{"formula": "LiCa6NiGe2O12", "sg": "No. 155", "xc": "DFT (r2SCAN)", "formation energy per atom [eV/atom]": -2.56}